Simulation summary

Q: What does DFT-r2SCAN give for Ni₄ScSi₄Zr in Cmmm, #65 (remark: doubtful: it includes the strain energy of another functional's geometry)?
A: The formation energy referenced to the I4/mmm phases of ScNi₂Si₂ and ZrNi₂Si₂ is -0.406 meV per atom.